Calculated properties

Within PET-MAD-S 1.6 (machine-learned potential), Cs2PdAgF6 [Fm-3m, No. 225] (remark: without LO-TO splitting) is found to have a maximum zone-center phonon frequency (no LO-TO splitting) of 423 cm-1.